Calculated properties

[r²SCAN with semicore states] amorphous InGaZnO4 cooled from the melt at 3 K/ps, O atom (bonded to 2 In and 1 Ga at 1.81 to 2.20 Å), defect-free, quenched sample 4 (remark: such values missed their lab check; a learned potential made the glass): ¹⁷O quadrupole coupling constant (C_Q) = 3.60 MHz